Simulation summary

PBEsol run on Zn3AuRhIrZr3 (P3) finished: density of states within about 0.4 eV of the Fermi level = 0.594 states/eV per atom
MVS run on CuAu8 (I4/mmm) finished: density of states within about 0.4 eV of the Fermi level = 0.263 states/eV per atom
HSE06 run on BaIr (P63/mmc), neutral Ir vacancy (site 1 of 2), 32-atom cell finished: density of states within about 0.4 eV of the Fermi level = 0.917 states/eV per atom
optB86b-vdW run on Rh12Ir3Fe (P4/mmm), Rh-site Ag (AgRh) (site 1 of 5), 4.17% Ag finished: density of states within about 0.4 eV of the Fermi level = 1.279 states/eV per atom, spin polarisation near the Fermi level = 0.72 %, net spin moment of the cell = 7.177 μB, largest spin moment on one atom = 2.967 μB
HSE06 run on Ir3W (Pm-3m), neutral interstitial O atom (O_i), 32-atom cell finished: density of states within about 0.4 eV of the Fermi level = 0.493 states/eV per atom
r2SCAN+rVV10 run on Ni2La3N3SbP (Cmcm) finished: density of states within about 0.4 eV of the Fermi level = 0.315 states/eV per atom
HSEsol run on Sc2SbS (R3m) finished: density of states within about 0.4 eV of the Fermi level = 0.463 states/eV per atom
HSE06 run on Gd2CuPtAl8Ge4 (C2/m) finished: density of states within about 0.4 eV of the Fermi level = 0.158 states/eV per atom, spin polarisation near the Fermi level = 11.14 %, largest spin moment on one atom = 7.115 μB
r2SCAN+rVV10 run on Ni2Rh3Hf3B (P-62m), neutral Rh on the Ni site (RhNi), 27-atom cell finished: density of states within about 0.4 eV of the Fermi level = 0.439 states/eV per atom
MGGAC run on Zr2V3Ir (R-3m), Pt substituting for Ir, 12.5% Pt (remark: doubtful: the average over energy may be far from the value at the Fermi level itself, and can even change the other way) finished: density of states within about 0.4 eV of the Fermi level = 0.722 states/eV per atom
SCAN run on Pd4Bi4Te3Se (R3) finished: density of states within about 0.4 eV of the Fermi level = 0.417 states/eV per atom
BEEF-vdW run on Ba3Hg10In (C2/m), Au substituting for Hg (10-fold site), 1 in 20 finished: density of states within about 0.4 eV of the Fermi level = 0.528 states/eV per atom
PBEsol run on Y4MgTe5 (I4/m) finished: density of states within about 0.4 eV of the Fermi level = 0.570 states/eV per atom
r²SCAN run on Ta2Al (I41/amd) finished: density of states within about 0.4 eV of the Fermi level = 0.477 states/eV per atom
PBEsol run on W2Ta (I4/mmm), W-site vanadium, 1 in 18 finished: density of states within about 0.4 eV of the Fermi level = 0.521 states/eV per atom
optB88-vdW run on Zr2HfSe3Te3 (P3m1), neutral vacant Zr site (VZr) (next to 3 Se and 3 Te), 36-atom cell finished: density of states within about 0.4 eV of the Fermi level = 0.268 states/eV per atom
r²SCAN run on Hf4CN (I-4m2) finished: density of states within about 0.4 eV of the Fermi level = 0.394 states/eV per atom
optB88-vdW run on 6R-TaSe2 (R3m), Se-site Te (TeSe) (site 1 of 4), 1 in 16 (remark: doubtful: the cells may differ in a second way, such as a distortion that only some of them made, so their differences needn't come from the stated change) finished: density of states within about 0.4 eV of the Fermi level = 0.531 states/eV per atom
HSE06 run on Co5MoWNb (Amm2), neutral vacant W site (VW), 32-atom cell finished: density of states within about 0.4 eV of the Fermi level = 0.440 states/eV per atom, spin polarisation near the Fermi level = 8.72 %, net spin moment of the cell = 35.75 μB, largest spin moment on one atom = 2.088 μB
GFN1-xTB (tight binding) run on Ti8CO4 (P-4m2), O-site N (NO) (site 2 of 3), 1 in 8 finished: density of states within about 0.4 eV of the Fermi level = 2.140 states/eV per atom
HSE06 run on AlCuIrMg (F-43m), Ir-site Pd (PdIr), 1 in 8 (remark: doubtful) finished: density of states within about 0.4 eV of the Fermi level = 0.297 states/eV per atom
PBEsol run on Ga4Co2Ru (I4/mmm) (remark: doubtful: two programs disagree under PBEsol) finished: density of states within about 0.4 eV of the Fermi level = 0.465 states/eV per atom, largest spin moment on one atom = 0.253 μB
r²SCAN run on Nb3CoS6 (P6322), Nb-site Zr (ZrNb) (site 1 of 2), 1 in 12 (remark: doubtful: a missing or small moment may come from starting with too little spin, or none) finished: density of states within about 0.4 eV of the Fermi level = 0.409 states/eV per atom
HSE06 run on ZnAgPd3 (C2/m), neutral interstitial C atom (C_i), 30-atom cell finished: density of states within about 0.4 eV of the Fermi level = 0.259 states/eV per atom
PBEsol run on Zr6NO (R-3), N-site Se (SeN), 1 in 4 finished: density of states within about 0.4 eV of the Fermi level = 0.676 states/eV per atom
PBEsol run on OsThSi3 (I4mm) finished: density of states within about 0.4 eV of the Fermi level = 0.386 states/eV per atom
optB88-vdW run on ZnAgPt2Sc4 (R-3m), neutral Sc on the Pt site (ScPt), 32-atom cell finished: density of states within about 0.4 eV of the Fermi level = 0.853 states/eV per atom
PBEsol run on TaMnCo2 (Fm-3m) finished: density of states within about 0.4 eV of the Fermi level = 0.761 states/eV per atom, spin polarisation near the Fermi level = 17.23 %, largest spin moment on one atom = 3.266 μB
r²SCAN run on CuCaO2 (Cmcm), O-site S (SO) (3-fold site), 1 in 16 finished: density of states within about 0.4 eV of the Fermi level = 0.161 states/eV per atom
HSE06 run on CuIn2 (I41/acd) finished: density of states within about 0.4 eV of the Fermi level = 0.258 states/eV per atom
PBEsol run on Ir3CoTi2 (Pmn21) finished: density of states within about 0.4 eV of the Fermi level = 0.782 states/eV per atom, energy of mixing from TiIr2 and TiCo2 in the Pnma structure = -1.672 meV/atom
HISS run on SnCu5 (F-43m) finished: density of states within about 0.4 eV of the Fermi level = 0.313 states/eV per atom